Calculated properties

According to r2SCAN meta-GGA, an O atom (neighbours In at 2.12 Å (which has 4 O), In at 2.21 Å (6 O), In at 2.26 Å (5 O), In at 2.27 Å (6 O); 2.7 Å from the defect) at an O vacancy holding one H (charge 0; as H on metal; the missing O was bonded to 3 In; nearest metals In at 2.0 Å, In at 2.1 Å, In at 2.1 Å, Ga at 3.5 Å and In at 3.8 Å) in a-In–Ga–Zn–O with cation ratio In:Ga:Zn = 3:1:1 (remark: a learned potential made the glass; it may ionize in a larger cell; this form is never the stable one in HSE06) has a site-projected s spin magnetisation (PAW sphere) of 0.007 electrons and an atomic p spin population (PAW sphere) of 0.049 electrons.
At the ωB97M(2)//PBE0-D3(BJ) level, the gas-phase reaction SiH3N(CH3)2 → SiHN(CH3)2 + H2 (remark: the same calculation in ωB97M-V missed its lab check on main-group barriers) shows an enthalpy of activation at 298 K for a single step of 262.9 kJ mol⁻¹.
At the ωB97X-D3(BJ) level, the product complex of the gas-phase ligand exchange InCl3 + AlH(CH3)2 → InHCl2 + Al(CH3)2Cl (singlet) shows a scissile In–Cl bond distance of 2.49 Å, a MBO(In–Cl) for the bond broken during the reaction of 0.51, a scissile Al–H bond distance of 4.66 Å, a MBO(Al–H) for the bond broken during the reaction of 0.00, an indium–hydrogen distance for the bond that the reaction forms of 1.69 Å and a bond order (Mayer) of the In–H bond formed on going from reactants to products of 0.95.
According to transition-state theory with Eckart tunneling on ωB97M-V//ωB97X-D3(BJ), the gas-phase ligand exchange Ru(C2H5)Cp(CO)2 + BH3 → RuHCp(CO)2 + BH2CH2CH3 (remark: not checked against measurements; part of the path wasn't followed, so the barrier may be higher) has a log₁₀[k∞(100 °C)/(cm³ molec⁻¹ s⁻¹)] of -24.2, a log₁₀[k∞(200 °C)/(cm³ molec⁻¹ s⁻¹)] of -22.0, a log₁₀[k∞(300 °C)/(cm³ molec⁻¹ s⁻¹)] of -20.5 and a log₁₀[k∞(400 °C)/(cm³ molec⁻¹ s⁻¹)] of -19.4.
According to LDA on PBEsol geometries, a random distribution of aluminum vacancies in RuAl (space group Pm-3m, no. 221) (2.8 defects per 100 lattice sites, i.e. 6% of the Al sublattice) (remark: run without spin, though such a defect may be magnetic) has a Fermi-level DOS per atom of 0.84 states/(eV atom).
According to r2SCAN+rVV10, an S atom (bonded to H and C, and to Ru of the surface; donating an H bond to O) of intact adsorbed BuSH on Ru(0001), with a quarter layer of O in hcp hollows (2×2) (coverage 0.99 per nm²) has a S–H bond length of 1.35 Å, a S–C bond length of 1.84 Å, an adsorbate–substrate bond distance d(S–Ru) of 2.40 Å, a hydrogen-bond distance from the donated H to the O acceptor of 2.26 Å and a height relative to the topmost heavy atom of the surface before adsorption of 1.2 Å.
At the r2SCAN+rVV10 level, one CO molecule in hydrogenated amorphous silicon nitride (SiN:H) with 20% H (modelled as Si44N62H26) (at one cell's lowest site, centred 2.26 Å from the nearest atom of the undisturbed glass, closest contact C to H 2.28 Å) (remark: not checked against measurements; the glass is a bond-switching model; for the intact gas, which may also react with the glass) shows a dissolution energy (referenced to the free gas, negative if favorable) of -0.04 eV and a ZPE correction to E_sol of 0.05 eV.
At the rev-vdW-DF2 level, Ta3 cluster on freestanding monolayer MoS2 with one in 16 top S atoms missing (unreacted with the surface) (remark: the same calculation in r2SCAN+rVV10 missed its lab check; rests on an intact structure that is metastable against reacting with the surface; the flat form isn't level) shows an energy of the heaped or upright form less the flat-lying form of 0.86 eV.
According to HSE06 hybrid DFT, B on Se's site in monoclinic As2Se3 (space group P21/c) (on the 4e site with 2 As neighbours at a mean 2.41 Å, with the pure elements as reservoirs) (remark: a lower state may be missing; not checked against measurements) has an energy of defect formation with the Fermi level at the gap centre of 1.59 eV, a thermodynamically stable charge state at EF = E_VBM + Eg/2 of -1 e, a formation energy at the VBM for charge state +1 of 0.88 eV and a formation energy at the VBM for charge state -1 of 2.62 eV.
At the PW6B95-D3(BJ)//ωB97X-D3(BJ) level, W(CO)5 + CH4 → WH(CH3)(CO)5 (gas phase, oxidative addition) (remark: the same calculation in ωB97M-V missed its lab check on activation energies) shows a Δ‡H at 298 K (singlet PES, referenced to separated reactants) of 84.9 kJ mol⁻¹.
At the HSE06 hybrid DFT level, O substituting for Bi in free-standing monolayer BiOCl (remark: the defect holds the carrier little better than the perfect sheet does; one charge is never the lowest in HSE06 (negative U); such values missed their lab check) shows a transition level ε(0/+1) measured from the VBM of 0.12 eV, a transition level ε(0/+1) measured down from the CBM of 3.65 eV and a (+1/0) charge transition level relative to the vacuum level of -8.06 eV.
At the r2SCAN meta-GGA level, interstitial H in a metal/insulator/metal stack of amorphous HfO2 between W(110) electrodes, with 6.2 more O per nm² (3.8 Å into the electrode, measured from interface 1, 8.8×10¹³/cm²) (remark: one site in one model; only its sign was checked against measurements) shows a ΔSBH for electrons (positive = increase in effective work function) of 0.00 eV.
According to ωB97M-V//ωB97X-D3(BJ), the gas-phase formation of SiCl2(CH3)2 and CH4 from SiCl(CH3)3 and HCl by protonolysis has an enthalpy of reaction at 298 K of -99.7 kJ mol⁻¹, a Gibbs free energy of reaction at 100 °C and 1 bar of -98.5 kJ mol⁻¹, a Gibbs free energy of reaction at 200 °C and 1 bar of -97.9 kJ mol⁻¹, a Gibbs free energy of reaction at 300 °C and 1 bar of -97.1 kJ mol⁻¹ and a Gibbs free energy of reaction at 400 °C and 1 bar of -96.2 kJ mol⁻¹.
According to optB88-vdW//rev-vdW-DF2, TiF4/C54-TiSi2(131) (Si/Ti-terminated, axis convention a < b < c) (remark: the same calculation in rev-vdW-DF2 missed its lab check; some starts fell apart, so it may be short-lived) has an E_ads (negative if bound) of -2.68 eV and a formation energy w.r.t. Ti(s) + HF(g) + H2(g) of -8.66 eV.
According to RPBE//rev-vdW-DF2, the reaction Rh(MeCp)(chd)(g) + 33/2 H2(g) → Rh(s) + 12 CH4(g) (chd: 1,3-cyclohexadiene) (remark: this method missed its lab check, putting depositions too far uphill) has a ΔE_elec of reaction of -14.59 eV, a Gibbs reaction energy at 200 °C, all gases at 1 bar each of -9.76 eV, a Gibbs reaction energy at 300 °C, all gases at 1 bar each of -9.26 eV and a Gibbs reaction energy at 400 °C, all gases at 1 bar each of -8.71 eV.
At the ωB97X-D3(BJ) level, gaseous Ir(EtCp)(CO)2 (name: dicarbonyl(ethylcyclopentadienyl)iridium) shows a Hirshfeld charge q(Ir) of 0.05 e, a Hirshfeld charge on the EtCp ligand of 0.06 e and a stockholder (Hirshfeld) charge on each carbon monoxide ligand of -0.05 e.
At the rev-vdW-DF2 level, the band of the Si-H stretch of SiH bonded to three Si (2 modes per cell) at the reacting site before the step SiH2CH3* → SiH* + CH4(g) (at two bonded surface atoms (Si-SiH2CH3 and Si-H)) on otherwise H-passivated (110) surface of Si (lateral cell size 1.3 nm²) shows a ⟨d⟩ of the stretching bonds of 1.506 Å.
According to ωB97M-V without VV10//ωB97X-D3(BJ), gaseous InMe(NH2) (name: amido(methyl)indium) has a permanent dipole moment (PDM) of 0.61 D.
According to scalar-relativistic MP2, an isolated pair of neutral Al and In atoms (lowest electronic state found, relative to the separate atoms) (remark: not checked against measurements) has an E_int at R = 0.5 Å of 1201.0 eV, an E_int at R = 0.6 Å of 692.7 eV, an E_int at R = 0.7 Å of 429.2 eV, an E_int at R = 0.8 Å of 274.2 eV, an E_int at R = 0.9 Å of 170.2 eV and an E_int at R = 1 Å of 106.5 eV.
According to transition-state theory on r2SCAN+rVV10, the reaction O-H* + Mo(cht)(CO)3 → O-Mo(CO)3(cht·H)* (Mo(cht)(CO)3 = tricarbonyl(cycloheptatriene)molybdenum) on β-Si3N4(0001) with 6.0 OH and 6.0 NH per nm² (1.50 nm² cell, gas at 10 Pa) (remark: this method missed its lab check on sticking probabilities; the product can fall back, so it assumes a further step that takes 1 s; the slab has a lower form; with estimated vibrations) has a log10 of the net rate per site in s⁻¹ at 150 °C, for this reaction in the absence of competing ones of -8.9, a log10 of the net rate per site in s⁻¹ at 250 °C, for this reaction in the absence of competing ones of -10.2, a log10 of the net rate per site in s⁻¹ at 350 °C, for this reaction in the absence of competing ones of -11.1 and a log10 of the net rate per site in s⁻¹ at 450 °C, for this reaction in the absence of competing ones of -11.7.
At the r2SCAN+rVV10 level, an isolated Cu adatom on two pseudomorphic Ni layers grown on Cu(100) (remark: not checked against measurements; the added element's arrangement is assumed) shows an adatom migration barrier for hopping in the most favourable direction of 0.625 eV and an adatom–substrate atom exchange barrier of 1.029 eV.
At the B3LYP-D4/C-PCM with no outer waters level, the triply charged cation [Ru(CH4N2S)(H2O)5]³⁺ in water (octahedral, doublet, ligand bound by 1 S; ligand, in any protonation state: thiourea) shows a distance from the most positive H to its bonded O atom of 0.975 Å, a ZPE of 507.0 kJ mol⁻¹ and a ligancy of Ru of 6.
At the optB88-vdW//rev-vdW-DF2 level, the reaction C2* → 2 C* on Ni/Si-terminated NiSi(010) (axes b < a < c) (remark: the same calculation in rev-vdW-DF2 missed its lab check; the surface itself rearranges) shows an Ea from the adsorbed reactant of 1.41 eV.
At the rev-vdW-DF2//r2SCAN+rVV10 level, MoCl5 adsorbed on a full inhibitor layer of CF3COOH (bound by CF3COOH + OH* → C2O2F3* + H2O; 3.4 per nm²), less one molecule per cell, on amorphous SiO2 with 4.1 OH per nm² (1.45 nm² cell) (remark: not checked against measurements; one patch of a glass that a learned potential made; the slab has a lower form) shows a molecular adsorption energy, E(surface + molecule) − E(surface) − E(molecule) of -0.58 eV.
At the ωB97M-V//r2SCAN+rVV10 level, the reaction Hf* + 4 Cl* + 3 CH4(g) → Hf vacancy + HfCl(CH3)3(g) + 3 HCl(g) at a top Hf atom (originally bonded to 4 O and 3 Cl) on chlorinated monoclinic HfO2(-111), with 9.2 Cl per nm² (1.31 nm² cell) (remark: r2SCAN+rVV10 missed its lab check on which materials etch; includes the strain of a crowded layer; may include a rearrangement of the surface) shows a ΔE_rxn per atom removed (overall reaction) of 8.22 eV.
According to RPBE//rev-vdW-DF2, the surface reaction C2H2(ads) → CHC(ads) + H(ads) on Al/Ni-terminated NiAl(110) initially covered with 3.2 I adatoms per nm² (simulation cell of 0.94 nm² in the surface plane) (remark: the barrier may be too high, as the path starts above the reactants' lowest state; any barrier to entering the layer is left out) has an ETS relative to the gas-phase reactant of 0.12 eV.
According to optB88-vdW//r2SCAN+rVV10, the reaction [C6H6N]* + SiH2I2 → I* + [C6H6N]SiH2I* at a full inhibitor layer of aniline (bound by aniline → C6H6N* + ½ H2; 4.5 per nm²), less one molecule per cell, on pristine TiN(100) (lateral cell area: 1.78 nm²) (remark: not checked against measurements) has an ETS − E(separated reactants) of 0.32 eV and an activation energy from the adsorbed state of 1.22 eV.
At the r2SCAN meta-GGA level, the 9 O atoms (those within 4 Å of the defect) at an O vacancy (charge +2; the missing O was bonded to 1 In, 1 Ga and 1 Zn; nearest metals Zn at 2.4 Å, Ga at 2.7 Å, In at 2.8 Å, Zn at 3.2 Å and Zn at 3.3 Å) in a-In–Ga–Zn–O with cation ratio In:Ga:Zn = 5:1:6 (remark: not checked against measurements; a learned potential made the glass; without the cell's charged background, about 0.2 eV higher per unit of positive charge) shows an average initial-state O 1s core-level binding energy shift relative to the same atoms in the defect-free structure of -0.19 eV.
At the RPBE level, the bcc Ta(110) / MnP-type NiSi(010) junction (written bottom/top, 11:3 surface unit cells matched, mismatch strain up to 0.8%, each crystal twisted by 7° from the previous one (close-packed rows)) (remark: the same calculation in r2SCAN missed its lab check; an idealized interface; a lower structure may exist) shows a Wad (NiSi on Ta) of 3.46 J/m^2.
At the transition-state theory on ωB97M-V//PBE0-D3(BJ) level, the gas-phase reaction Ge(OMe)2 → GeH(OMe) + HCHO (remark: not checked against measurements; the saddle lies below the separated products) shows a log10(k∞/s⁻¹) at 200 °C of -5.6, a log10(k∞/s⁻¹) at 300 °C of -2.3 and a log10(k∞/s⁻¹) at 400 °C of 0.1.
According to optB86b-vdW, a bilayer of MoSSe (Se-Mo-S from the bottom) on WSe2 sliding from AbA BaB to AbA CbC stacking (sites lettered from the bottom, anions in capitals, strained to a common lattice) (remark: not checked against measurements) has a lattice const. of 3.260 Å, a change in the electrostatic potential jump, upper minus lower vacuum of 9.9 mV and a switchable out-of-plane polarization P_2D (half the absolute change in dipole per area) of 0.044 pC/m.
At the scalar-relativistic Hartree-Fock level, a pair of neutral Rh and Pd atoms in vacuum (lowest state identified, atoms colliding head-on, vs. initial relative kinetic energy) (remark: not checked against measurements) shows a minimum interatomic separation R_min in a collision at 3 eV of 2.004 Å, a minimum interatomic separation R_min in a collision at 10 eV of 1.701 Å, a minimum interatomic separation R_min in a collision at 30 eV of 1.435 Å, a minimum interatomic separation R_min in a collision at 100 eV of 1.156 Å, a minimum interatomic separation R_min in a collision at 300 eV of 0.920 Å and a minimum interatomic separation R_min in a collision at 1000 eV of 0.696 Å.